First-principles data

TASK predicts that oxygen vacancy with 2 incorporated chlorine atoms near the interface of amorphous HfO2 on amorphous In2O3 (at a depth of 0.6 Å in amorphous In2O3 from interface 1) (remark: one site in one model; shallow levels aren't counted; includes a wider rearrangement of the stack) has a stable charge with the Fermi level at the VBM of amorphous In2O3 of 2 e and a stable charge with the Fermi level at the CBM of amorphous In2O3 of 0.00 e.